Computed values

the transition state of the gas-phase protolysis TiBr4 + CH3CH(CH3)OH → Ti(CH3CH(CH3)O)Br3 + HBr, singlet path; ωB97X-D3(BJ); r_H–Br (forming bond) 1.60 Å; H–Br Mayer bond order (forming bond) 0.64